Simulation summary

formula & space group & method & electronic density of states at the Fermi level N(EF) [per eV per atom] \\
\hline
Y₆IrS₅ & #12 & r²SCAN & 0.60 \\
Sc₄AgP & #216 & r²SCAN & 0.87 \\
SrCa₂PdN & #123 & r²SCAN & 0.42 \\
YAu2Si & Pnma & r²SCAN & 0.30 \\
TaCoGa5 & P4/mmm & r²SCAN & 0.37 \\
TiTa2O6 & C2/m & r²SCAN+U & 0.25 \\
Rb₂CePaSe₄ & #10 & r²SCAN+rVV10 & 0.39 \\
RaYbAgS₃ & #12 & r²SCAN & 0.80 \\
Mn2Pd5Au & Pbam & r²SCAN & 0.62 \\
Zr₂TiFe₄As₄ & #6 & r²SCAN & 0.37 \\
La₃ScSb₄ & #13 & r²SCAN+rVV10 & 0.092 \\
Hf₂Zr₄Ti & #12 & r²SCAN & 1.37 \\
Y₂Ni₅Zn₅ & #47 & r²SCAN & 0.54 \\
LaNiZn₄ & #187 & r²SCAN & 0.54 \\
Ba₆Au₃Bi & #11 & r²SCAN & 0.59 \\
Sr₂Pd₇Al₁₂ & #174 & r²SCAN & 0.36 \\
Ag₅S₂F₂ & #12 & r²SCAN & 0.19 \\
ScCu₂Au & #139 & r²SCAN & 0.36 \\
EuOsRhSi₂ & #119 & r²SCAN & 0.62 \\
BaAg₂In₉ & #191 & r²SCAN & 0.48 \\
PtAuSb & C2/m & r²SCAN & 0.31 \\
Zr₆IrCu₅ & #65 & r²SCAN & 0.85 \\
La₄N₃F & #65 & r²SCAN & 0.34 \\
TbRhSn & P-62m & r²SCAN & 0.67 \\